| Compound | System | Functional | Remark | Forward reaction barrier from the adsorbed state [eV] | Transition-state energy relative to the separated reactants [eV] | Reverse reaction barrier relative to the adsorbed product state [eV] | ΔE‡_overall, largest rise from any state to a subsequent one, desorption step included [eV] |
|---|---|---|---|---|---|---|---|
| OH-terminated α-cristobalite SiO2(101), 4.9 single SiOH/nm² | reaction O-H* + CoCp(CO)2 → O-Co(CO)2* + CpH (first ligand exchange), 1.63 nm² slab cell | r2SCAN+rVV10 | this method missed its lab check on barriers; a spin crossing wasn't calculated | 1.88 | 1.10 | 0.75 | 2.20 |